DFT results

r²SCAN with HSE06 band edges run on BaAgSeF in P4/nmm, tetragonal, vacancy on the fluorine sublattice (V_F) finished: emission linewidth at 300 K for hole capture by the 0 charge state = 0.38 eV
r²SCAN+rVV10 run on NbOI2 in C2 finished: layer exfoliation energy = 16.1 meV/Å², exfoliation energy = 59 meV atom⁻¹, ionisation energy I of the free-standing layer = 5.54 eV
PBE0 run on HfO₂ (hafnium oxide) in Pca2₁, orthorhombic, substitutional zirconium impurity at the hafnium site complexed with a vacancy on the hafnium sublattice (Zr_Hf–V_Hf) (remark: Zr_Hf–v_Hf can rearrange into a lower defect; v_Hf can rearrange into a lower defect) finished: pairing energy for Zr_Hf⁰ + V_Hf²⁻ ⇌ (Zr_Hf-V_Hf)²⁻ (isolated defects minus complex) = 0.09 eV
DFT-r2SCAN run on Mo5Al22 in Fdd2, (110) surface, ending in Al (out of 3 Al) over half a plane of Mo, half a plane of Al, Al (out of 3 Al), 3 Al (out of MoAl3), MoAl (out of MoAl3), Al, 3 Al (out of 5 Al), Al (out of MoAl) and MoAl finished: E_vac − EF = 4.3 eV
DFT-HSE06 run on PbMg₃Br₈ in R-3m, rhombohedral finished: calculated bandgap in the monolayer limit = 4.29 eV
DFT-r2SCAN run on BaDy₂PdO₅ (100) in P4/mbm, tetragonal, outermost layer Dy, subsurface 2 O (remark: 4f levels left out) finished: depth of empty surface states below the conduction band minimum = 0.36 eV, mean tensile surface stress (τ11 + τ22)/2 = 0.1 N/m
DFT-r2SCAN run on FeGe₂ (iron digermanide) in C2/m, monoclinic, (001) surface, outermost layer Ge, subsurface Fe finished: mean tensile surface stress (τ11 + τ22)/2 = 1.6 N/m
DFT-r2SCAN run on Nb₆O (010) in C2/m, monoclinic, outermost layer 2 Nb, subsurface 2 Nb finished: E_vac − EF = 3.5 eV
DFT-HSE06 run on c-silicon, boron at a substitutional site complexed with interstitial carbon (B_Si–Cᵢ) finished: ε(+/0) − Ev = 0.15 eV, Ec − ε(+/0) = 1.00 eV, ε(0/−) − Ev = 1.13 eV, Ec − ε(0/−) = 0.01 eV
r²SCAN with HSE06 band edges run on cubic zinc selenide, substitutional fluorine impurity at the selenium site (F_Se) finished: ε(+/−) − Ev = 1.97 eV, Ec − ε(+/−) = 0.45 eV
DFT-r2SCAN run on L12 YPd₃ (110) in Pm-3m, cubic, outermost layer a half layer of Pd, subsurface YPd finished: outward shift δz of outer Pd atoms with respect to mid-slab = -0.20 Å
DFT-HSE06 run on hexagonal gallium nitride, substitutional phosphorus impurity at the nitrogen site complexed with interstitial fluorine (P_N–Fᵢ) (remark: F_i can rearrange into a lower defect) finished: pairing energy for EF at the VBM (isolated defects minus complex) = 3.28 eV, pairing energy for EF at midgap (isolated defects minus complex) = 0.00 eV, pairing energy for EF at the CBM (isolated defects minus complex) = 0.00 eV, pairing energy for neutral defects (isolated defects minus complex) = 0.55 eV
DFT-r2SCAN run on La3InC in Pm-3m, (100) surface, ending in La2C over LaIn finished: E_vac − EF = 2.8 eV
r²SCAN with HSE06 band edges run on Ca5Ga6O14 in Cmc21, interstitial Ca (remark: further charges may be stable) finished: ε(2+/0) − Ev = 4.24 eV, Ec − ε(2+/0) = 0.67 eV
DFT-r2SCAN run on cubic antiperovskite Ca₃AsN (210), outermost layer Ca₂N, subsurface CaAs and, on the other side, outermost layer CaAs, subsurface Ca₂N finished: surface energy averaged over both terminations = 1.13 J/m^2, average isotropic surface stress (positive = tensile) = 0.7 N/m
DFT-r2SCAN run on beta-silicon nitride in P6₃/m, hexagonal, substitutional germanium impurity at the silicon site complexed with interstitial oxygen (Ge_Si–Oᵢ) (remark: the host may rearrange around Ge_Si–O_i(-2)) finished: ε(0/2−) − Ev = 1.68 eV
DFT-HSE06 run on Li4GeO4 in Cmcm, interstitial O finished: ε(+/0) − Ev = 1.12 eV, Ec − ε(+/0) = 5.08 eV, ε(0/2−) − Ev = 3.81 eV, Ec − ε(0/2−) = 2.38 eV
r²SCAN+rVV10 run on GeTe (germanium telluride) in Cmcm, orthorhombic finished: ionisation energy I of the free-standing layer = 4.16 eV, depth of the monolayer conduction band minimum below the vacuum level = 3.66 eV, layer thickness between outermost atomic planes = 3.04 Å, centre-to-centre layer separation in the crystal = 6.14 Å, closest atomic contact between neighboring layers = 3.89 Å
DFT-r2SCAN run on tetragonal copper cadmium germanium selenide, neutral vacancy on the selenium sublattice (V_Se), Se-rich finished: defect formation enthalpy ΔHf = 2.1 eV
DFT-r2SCAN run on TmCuGe in P6₃/mmc, hexagonal, dilute-limit P incorporation (remark: it replaces Ge) finished: solution energy E_sol at solute saturation = 0.59 eV, change in volume on solute incorporation = -5.5 Å³ per solute atom
DFT-r2SCAN run on hexagonal magnesium boron nitride (10-10), outermost layer Mg₂N, subsurface Mg₂B₂N₄, from the bulk band edges finished: EA = 2.2 eV
DFT-r2SCAN run on YAlSi₂ (10-12) in P-3m1, trigonal, outermost layer Al, subsurface YSi₂ finished: mean tensile surface stress (τ11 + τ22)/2 = 1.3 N/m
DFT-r2SCAN run on V₂GeC MAX phase (10-10), outermost layer Ge (out of V₂Ge), subsurface 2 V (out of V₂Ge) and 2 C finished: E_vac − EF = 4.0 eV
r²SCAN+rVV10 run on KU2Se6 in Immm, (011) surface, ending in Se over U finished: surface energy per unit area = 0.6 J/m^2